Computed values

Within r2SCAN+rVV10, the cesium sodium bismuth chloride (110) surface (space group Fm-3m) (remark: may be polar) is found to have a surface energy of 0.8 J/m². Within r2SCAN+rVV10, the GaPr3Te2 (131) surface (space group C2/m) is found to have a surface energy of 0.7 J/m². Within r2SCAN+rVV10, the S2TeY2 (0001) surface (space group P-3m1) is found to have a surface energy of 0.5 J/m². the Al2OTi3 (110) surface (space group P4132) was studied in DFT (r2SCAN), where its surface energy equals 2.0 J/m². Within DFT (r2SCAN), the (211) surface of Mg6SiO8 (space group Fm-3m) is found to have a surface energy of 2.3 J/m². Within DFT (r2SCAN), the AlCd2CuS4 (103) surface (space group I-4) is found to have a surface energy of 0.6 J/m². the orthorhombic zinc silicon nitride (320) surface was studied in DFT (r2SCAN) (remark: may be polar), where its surface energy equals 2.4 J/m². the Br4NaNd (01-1) surface (space group P-1) was studied in r2SCAN+rVV10, where its surface energy equals 0.2 J/m². the calcium plumbate (111) surface (space group Pbam) was studied in DFT (r2SCAN), where its surface energy equals 1.0 J/m². the MgSi2 (100) surface (space group P4332) was studied in DFT (r2SCAN) (remark: perhaps lowered by a distortion), where its surface energy equals 0.5 J/m². the Al2Hf6Pt (10-11) surface (space group P-62m) was studied in DFT (r2SCAN), where its surface energy equals 2.1 J/m². Within DFT (r2SCAN), the Ba3Lu2O5Te (001) surface (space group P4/mmm) is found to have a surface energy of 0.6 J/m². the GaGe3Ti2 (001) surface (space group Amm2) was studied in DFT (r2SCAN), where its surface energy equals 1.2 J/m². Within DFT (r2SCAN), the Al10Tc2Th (130) surface (space group Cmcm) is found to have a surface energy of 1.7 J/m². Within r2SCAN+U, the (010) surface of NiC2O4 (space group P21/c) is found to have a surface energy of 0.4 J/m². Within DFT (r2SCAN), the AlBa2Te5Y (010) surface (space group Cmc21) is found to have a surface energy of 0.3 J/m². Within DFT (r2SCAN), the CaEuNbO6Tb (010) surface (space group P-1) is found to have a surface energy of 1.2 J/m². Within DFT (r2SCAN), the (110) surface of CaGe3Se4 (space group Pm) is found to have a surface energy of 0.3 J/m². the Ga2SrTe4 (023) surface (space group Cccm) was studied in DFT (r2SCAN) (remark: may be polar), where its surface energy equals 0.3 J/m². Within DFT (r2SCAN), the (0001) surface of Re3Rh (space group P63/mmc) is found to have a surface energy of 3.0 J/m². The (112) surface of PbC4O4 (space group I4/mcm) was studied in r2SCAN+rVV10, where its surface energy equals 0.5 J/m². the argyrodite-type Ag8S6Si (100) surface (space group Pna21) was studied in DFT (r2SCAN), where its surface energy equals 0.3 J/m². The (103) surface of AgCuCdSiSe4 (space group I-4) was studied in DFT (r2SCAN), where its surface energy equals 0.4 J/m². the Ga2Sm2Te (0001) surface (space group R-3m) was studied in r2SCAN+rVV10, where its surface energy equals 1.2 J/m². the AsInO3 (001) surface (space group Pnma) was studied in DFT (r2SCAN), where its surface energy equals 0.3 J/m². Within r2SCAN+rVV10, the BiSc6Te5 (131) surface (space group C2/m) is found to have a surface energy of 0.6 J/m². the In2P4SnZn (211) surface (space group I-42m) was studied in DFT (r2SCAN), where its surface energy equals 0.8 J/m². the FeNi7 (100) surface (space group Fm-3m) was studied in DFT (r2SCAN), where its surface energy equals 2.6 J/m². The (001) surface of Cu5Ag (space group P4/mmm) was studied in DFT (r2SCAN), where its surface energy equals 1.3 J/m². The (0001) surface of In4Se3S (space group P63mc) was studied in r2SCAN+rVV10, where its surface energy equals 0.1 J/m². Within r2SCAN+rVV10, the In2MgSr (211) surface (space group Pnma) is found to have a surface energy of 0.8 J/m². the In2STe2 (130) surface (space group Cc) was studied in DFT (r2SCAN), where its surface energy equals 0.4 J/m².